silver bismuthate (AgBiO3) in Cmmm by r²SCAN → resistivity times mean free path along worst axis 48.4 ×10⁻¹⁶ Ω m²
Rh5Mo3 in Amm2 by r²SCAN → resistivity times mean free path along worst axis 14.3 ×10⁻¹⁶ Ω m²
ZnPtSc3 in Cmcm by r²SCAN → resistivity times mean free path along worst axis 48.5 ×10⁻¹⁶ Ω m²
Rh5CoLa8 in I-4 by r²SCAN → resistivity times mean free path along worst axis 31.2 ×10⁻¹⁶ Ω m²
SrIn in Fdd2 by r²SCAN → resistivity times mean free path along worst axis 250 ×10⁻¹⁶ Ω m²
ZnY8As3Te4 in R-3m by r2SCAN+rVV10 → resistivity times mean free path along worst axis 46.5 ×10⁻¹⁶ Ω m²
Al3Ni3Zr2Sc in Amm2 by r²SCAN → resistivity times mean free path along worst axis 36.9 ×10⁻¹⁶ Ω m²
Cu3MnSe2S2 in C2 by r²SCAN → resistivity times mean free path along worst axis 18.7 ×10⁻¹⁶ Ω m², spin polarisation of current 99 %
CuPd4Co in P4/mmm by r²SCAN → resistivity times mean free path along worst axis 15.9 ×10⁻¹⁶ Ω m², spin polarisation of current 25 %
BaSr2Au4 in Immm by r²SCAN → resistivity times mean free path along worst axis 30.4 ×10⁻¹⁶ Ω m²
Mg5Sn6 in Immm by r²SCAN → resistivity times mean free path along worst axis 11.3 ×10⁻¹⁶ Ω m²
Ir2Ca3Ge2 in Pbcm by r²SCAN → resistivity times mean free path along worst axis 94.8 ×10⁻¹⁶ Ω m²